Calculated properties

UPdSn [P6/mmm] was studied in DFT (PBEsol) (remark: doubtful: the average over energy may be far from the value at the Fermi level itself, and can even change the other way), where its electronic DOS in a window of about ±0.2 eV centered on the Fermi energy equals 1.863 states/eV per atom.
Cl1 I2 Li3 [Imm2, orthorhombic] was studied in SCAN+rVV10, where its atomic volume equals 27.4 A^3/atom.
S7 Ta1 Y3 [Cmcm, orthorhombic] was studied in revTPSS (remark: doubtful: it includes the strain energy of another functional's geometry), where its enthalpy of formation equals -1.68 eV atom⁻¹.
Ba2SrMgTe4 [P2/m] was studied in WC, where its computed E_g^dir equals 1.448 eV.
PbHfS3 [R-3c] was studied in RPA@r²SCAN, where its enthalpy of formation equals -1.31 eV atom⁻¹.
Ag1 F6 Na2 Tl1 [R3, rhombohedral] (-3% biaxial strain in the (11-20) plane, other dimensions held) was studied in hybrid DFT (HSE06), where its CBM effective mass equals 0.60 m_e.
Within SCAN, Ag1 Hf1 Zr1 [P4/nmm, tetragonal] (remark: doubtful: it includes the strain energy of another functional's geometry) is found to have an enthalpy of formation of -0.15 eV atom⁻¹.
Cr1 Ge1 Mn1 V1 [F4̄3m, cubic] (-3.6% uniaxial strain along [110], other dimensions held) was studied in r²SCAN-L (remark: doubtful), where its magnetization M equals 0.49 Bohr magnetons per atom.
Within DFT (r2SCAN), Au1 Ir1 Zr2 [Pmc2₁, orthorhombic] (on the lattice of Zr2NiAu) is found to have an electronic DOS in a window of about ±0.2 eV centered on the Fermi energy of 0.578 states/eV per atom.
Within WC, Cd1 O4 Ti1 V1 [Cm, monoclinic] is found to have a magnetization M of 0.35 Bohr magnetons per atom.
Within GW (G0W0 from HSE06), Al2 O5 Pb2 [Immm, orthorhombic] is found to have a computed E_g^dir of 4.010 eV.
S1 Se2 Sn6 Te3 [C2/m, monoclinic] was studied in DFT (PBEsol), where its atomic volume equals 28.1 A^3/atom.
Within DFT (r2SCAN), Co3 Si2 [P4/mmm, tetragonal] (on the lattice of Co3Al2) is found to have an average nearest-neighbor distance of 2.409 Å and a mean distance d_avg of the 8 nearest atoms from the Si site of 2.425 Å.
Within DFT (PBEsol), Br5 Cl1 Cs2 Ti1 [I4mm, tetragonal] (on the lattice of Cs2HfClBr5) is found to have a computed E_g^dir of 1.550 eV.
Within DFT-LDA, SnTiF6 [Fm-3m] is found to have a bulk elastic modulus of 67 GPa.
L10 PtFe (+1.6% biaxial strain in the (001) plane) was studied in MEAM (force field) (remark: not the ground state), where its energy relative to the unstrained structure equals 3.844 meV/atom and its average in-plane stress (σ_xx + σ_yy)/2 (tensile > 0) equals 2.809 GPa.